Simulation summary

Within LAK on r²SCAN geometries, an O atom (bonded to 2 In, 1 Ga and 1 Zn; 3.35 Å from the defect) at an O vacancy (charge 0; the missing O was bonded to 1 In, 1 Ga and 1 Zn; nearest metals Ga at 1.5 Å, Zn at 1.8 Å, In at 1.8 Å, In at 3.4 Å and Zn at 3.4 Å) in InGaZnO4 quenched into the amorphous state at 3 K ps⁻¹ (remark: such values missed their lab check; a learned potential made the glass) is found to have a quadrupole coupling C_Q of ¹⁷O of 2.93 MHz.